At the HSE06 on r²SCAN geometries level, a Ga atom (bonded to 4 O; 3.93 Å from the defect) at an O vacancy holding one H (charge -1; as H on metal; the missing O was bonded to 1 In and 2 Zn; nearest metals Zn at 1.9 Å, In at 2.2 Å, Zn at 2.4 Å, Ga at 3.0 Å and Zn at 3.5 Å) in amorphous-phase InGaZnO₄ (remark: such values missed their lab check; a learned potential made the glass; metals trap two of the electrons, and in HSE06 such forms are almost never as stable as charge +1; the sign means little, as η is near 1) shows a quadrupole coupling C_Q of ⁷¹Ga of -7.3 MHz.